LaGaSb2 (space group C222_1), (131) surface plane, alternative termination by r2SCAN+rVV10 -> γ_surf 0.80 J/m^2
ordered CdTe0.25S0.75 (space group R3m), (11-23) surface plane by r2SCAN+rVV10 -> γ_surf 0.56 J/m^2
Co2HfGe (space group Cmcm), (021) surface plane by DFT (r2SCAN) -> γ_surf 2.21 J/m^2
ZnAl2SiN4 (space group I-42m), (101) surface plane by DFT (r2SCAN) -> γ_surf 2.97 J/m^2
Ga11AlO18 (space group P3), (0001) surface plane by DFT (r2SCAN) -> γ_surf 1.18 J/m^2
AgMnS2 (space group I-42d), (101) surface plane by DFT (r2SCAN) -> γ_surf 0.49 J/m^2
Sc3C2 (space group C2/m), (20-3) surface plane by DFT (r2SCAN) -> γ_surf 1.33 J/m^2
CsPt3Ga4 (space group P4/mmm), (001) surface plane, alternative termination by r2SCAN+rVV10 -> γ_surf 0.64 J/m^2
normal spinel magnesium aluminate, (100) surface plane by r2SCAN+rVV10 -> γ_surf 1.79 J/m^2 [experiment: MgAl2O4 (spinel, Fd-3m): mean surface energy 1.8 J/m² (surface enthalpy, derived indirectly, oxide melt solution calorimetry)]
K2MgSe2 (space group Ibam), (010) surface by r2SCAN+rVV10 -> γ_surf 0.28 J/m^2
spinel zinc indate, (210) surface plane by DFT (r2SCAN) -> γ_surf 1.34 J/m^2
Ag15MgCd8AlGe7Se32 (space group P1), (01-1) surface plane by DFT (r2SCAN) -> γ_surf 0.34 J/m^2
Bi2B3Br3 (space group I4/mcm), (111) surface by r2SCAN+rVV10 (remark: perhaps lowered by a distortion) -> γ_surf 0.21 J/m^2
Ni3Sn (space group P63/mmc), (0001) surface, no spin by DFT (r2SCAN) -> γ_surf 1.56 J/m^2
AgHfTi2S6 (space group P-31m), (2-1-12) surface plane by DFT (r2SCAN) -> γ_surf 0.39 J/m^2
FeRuRhGe (space group F-43m), (111) surface by DFT (r2SCAN) -> γ_surf 2.10 J/m^2